monoclinic In2GaAlAs3P (Cm); r²SCAN; direction-averaged hole mass mh (harmonic mean): 0.159 m0
tetragonal Th2Sn (I4/mcm), lattice parameters set to Th2Ge values; r²SCAN (remark: without LO-TO splitting); maximum zone-center phonon frequency (no LO-TO splitting): 191 cm^-1
tetragonal Ni2SeO6 (P42/mnm); PBE+U; length of lattice vector a: 4.534 angstrom; c-axis lattice parameter: 8.801 angstrom
tetragonal barium oxide (P4/nmm); PBE; ρ: 5.846 g/cc; mean nearest-neighbour (NN) spacing: 2.583 angstrom; length of lattice vector a: 4.706 angstrom; c-axis lattice parameter: 3.933 angstrom; d_min(Ba–any atom): 2.583 angstrom [experiment: BaO (rock salt, Fm-3m): density = 5.992 g/cm³ (298 K, X-ray density)]